Simulation summary

crystal  system  functional  remark  net growth per cycle (GPC) of Mo at 100 °C [atoms/nm²]  net growth per cycle (GPC) of Mo at 200 °C [atoms/nm²]
thermal ALD of molybdenum on Mo(110) with MoI4 as the precursor, followed by HI and then H2  doses: 10 Pa for 2 s then 100 Pa for 10 s then 100 Pa for 10 s, with 5 s purges  a mean-field microkinetic model on rev-vdW-DF2 (worse than guessing on published processes)  this model missed its lab check; no growth of Mo; that may be false, as this functional puts deposition too far uphill  0.00  0.022